Simulation summary

formula  symmetry  system  functional  remark  result
ReMo2S5Se  -  atomically thin sheet  DFT (LDA)  doubtful  work function 4.60 eV
In2PN  P-4m2  neutral In vacancy, 32-atom cell  DFT-r2SCAN  -  calculated gap between filled and empty levels 0.000 eV
Al5In2As7  I-4m2, no. 119  neutral Al on the As site (Al_As) (site 4 of 4), 28-atom simulation cell  DFT-PBEsol  -  mean outward shift of the defect site's first shell of neighbours 0.097 Å; largest shift of a host atom 0.101 Å
SnHfO4  P2_12_12, no. 18  -  DFT-PBE  -  mean electron mass 0.37 m_e
Mg2ZnCd5O8  Cm  -  DFT-PBEsol  -  energy of formation -1.47 eV/atom
ZrGeSi4N8  F-43m, no. 216  -  DFT-PBEsol  -  density 4.880 g/cm³; mean distance to the nearest neighbour 1.899 Å; lattice constant a 8.085 Å; mean distance from Ge to its 4 nearest neighbours 1.917 Å; mean distance from Zr to its 4 nearest neighbours 1.991 Å
ordered Na0.75Li0.25AlO2  C2, no. 5  -  DFT-PBEsol  -  volume 12.1 Å³/atom
ordered Ge0.75Si0.25  P3m1, no. 156  As incorporated on the Ge sublattice (As_Ge) (site 4 of 6), 4.17% As-doped  DFT-PBE  -  calculated gap between filled and empty levels 0.000 eV
ordered Ge0.9Si0.1  R3m, no. 160  -  DFT (LDA)  -  energy of formation 0.01 eV/atom
RuO2  Pa-3  (110) surface, 5.1 Å film  DFT-PBE  doubtful: it includes the strain energy of another functional's geometry  surface energy 1.65 J/m2
GeTe  Cm, no. 8  In incorporated on the Ge sublattice (In_Ge), -1.5% (11-20) epitaxial strain, dopant fraction 1/16  DFT-PBEsol  -  substitution energy -0.10 eV
Li2MgBi  P4/mmm  Pb substituting for Bi, 1 in 8  DFT-r2SCAN  doubtful  density of states within about 0.4 eV of the Fermi level 0.259 states/eV per atom
ordered InAs0.8Sb0.2  Cm, no. 8  -  PET-MAD-S 1.6+D3(BJ) (machine-learned potential)  -  energy of formation -0.32 eV/atom
(110)-oriented NaCl-type LiH surface  -  14.1 Å thick  DFT-HSE06  -  calculated band gap 4.01 eV
(11-20)-oriented ordered Ga0.25Al0.75Sb surface  R3m, no. 160  11.0 Å thick  DFT-PBE  -  ionization energy 4.75 eV
Na2H6SeSO10  P1, no. 1  -  DFT-r2SCAN  doubtful  hole mass (harmonic mean over directions) 8.158 m_e
ordered In1.5Ga0.5O3  R3, no. 146  W incorporated on the In sublattice (W_In) (site 3 of 3), substituted fraction x = 1/12  DFT-PBEsol  -  substitution energy 1.74 eV
HfTe5  Cmcm, no. 63  atomically thin sheet, layer count 1  MACE-MPA-0+D3(BJ) (machine-learned potential)  -  cleavage energy 0.43 J/m2
NaCrSe2  R-3m  (11-20) surface, 5.6 Å film  DFT-PBEsol  -  surface energy 0.77 J/m2
L10 TiGa  P4/mmm  neutral O interstitial, 32-atom cell  DFT-PBEsol  -  largest shift of a host atom 0.230 Å
Ti2ZrPb3O9  Pm, no. 6  neutral Zr on the Ti site (Zr_Ti) (5-fold site), 30-atom host supercell, chemical potentials taken from the elemental phases  PET-OMAD-S+D3(BJ) (machine-learned potential)  -  defect formation energy -0.59 eV
LaCuO2  -  (11-20) film, about 8 Å thick, with Y for the outermost La  DFT-PBE  -  ionization energy 4.36 eV
Mg5Cd2Se7  Immm  -  DFT-r2SCAN  doubtful  hole mass (harmonic mean over directions) 0.892 m_e
(100)-oriented Ni5Pd2 surface  C2/m, no. 12  12.5 Å thick  DFT (LDA)  -  surface energy 2.44 J/m2